Simulation summary

* Ca2Ga3Al (Cm), (010) surface, 4.5 Å film: DFT (LDA) (remark: doubtful: it includes the strain energy of another functional's geometry) surface energy 1.08 J m⁻²
* stannite-type copper zinc tin selenide, B_Sn center, site fraction 1/4: DFT-PBEsol energy of substitution 1.25 eV